Calculated properties

According to r2SCAN meta-GGA, the (110) surface of Ti2Rh [I4/mmm] (8.6 Å film) has a DOS near E$_F$ (about ±0.2 eV) of 1.069 states/eV per atom.
According to HSE06 hybrid DFT, the (10-10) surface of Ta2NbP3 [R32] (6.6 Å film) (remark: doubtful: the average over energy may be far from the value at the Fermi level itself, and can even change the other way) has a DOS near E$_F$ (about ±0.2 eV) of 0.151 states/eV per atom.
At the r2SCAN meta-GGA level, the (101) surface of La2NiGa10 [I4/mmm] (8.5 Å film) shows a DOS near E$_F$ (about ±0.2 eV) of 0.365 states/eV per atom.
According to rVV10, a (11$\bar{2}$0) surface slab of BaAuGe (ca. 9 Å thick, in the ordered crystal's own setting, outermost Ba sites occupied by La) has a DOS near E$_F$ (about ±0.2 eV) of 0.817 states/eV per atom.
According to GGA-PBEsol, a (11$\bar{2}$0) surface slab of TbB$_2$ (~8 Å thick) has a DOS near E$_F$ (about ±0.2 eV) of 1.980 states/eV per atom, a spin polarization P close to the Fermi level of -82.07 % and a largest single-site spin moment (m$_{max}$) of 6.058 Bohr magnetons.
According to HSE06 hybrid DFT, La$_2$Pd$_6$B (0001) [R$\bar{3}$m, no. 166] (t$_{film}$ = 20.5 Å) has a DOS near E$_F$ (about ±0.2 eV) of 0.259 states/eV per atom.
According to HSE06 hybrid DFT, a (110) film of TiRuRhZn (about 9 Å thick, with Ag for the outermost Rh) has a DOS near E$_F$ (about ±0.2 eV) of 0.493 states/eV per atom.
At the r²SCAN+rVV10 level, AuNi$_3$Sn$_3$ (010) [Cm, no. 8] (t$_{film}$ = 8.0 Å) shows a DOS near E$_F$ (about ±0.2 eV) of 0.603 states/eV per atom.
At the r2SCAN meta-GGA level, Nb$_5$Pd$_4$As$_4$ (110) [I4/m, no. 87] (t$_{film}$ = 14.8 Å) shows a DOS near E$_F$ (about ±0.2 eV) of 0.448 states/eV per atom.
At the GGA-PBEsol level, V$_5$Cu (010) [Cmmm, no. 65] (t$_{film}$ = 12.0 Å) shows a DOS near E$_F$ (about ±0.2 eV) of 1.543 states/eV per atom.
At the GGA-PBEsol level, the (101) surface of Co5Ga4Al [P4/mmm] (8.3 Å film) shows a DOS near E$_F$ (about ±0.2 eV) of 0.724 states/eV per atom, a spin polarization P close to the Fermi level of -21.40 % and a largest single-site spin moment (m$_{max}$) of 1.327 Bohr magnetons.
According to vdW-DF-cx, the (110) surface of Mn3Co [Fm-3m] (7.9 Å film) has a DOS near E$_F$ (about ±0.2 eV) of 1.144 states/eV per atom, a spin polarization P close to the Fermi level of -13.59 % and a largest single-site spin moment (m$_{max}$) of 3.916 Bohr magnetons.